DFT results

Formula; Space group; Method; Remark; Maximum zone-center phonon frequency (no LO-TO splitting) [cm-1]
MgMn(SeO4)2; I-4m2, tetragonal; r2SCAN+U; without LO-TO splitting; 891
AgSnF6 (silver tin fluoride); P-1, triclinic; DFT (r2SCAN); without LO-TO splitting; 600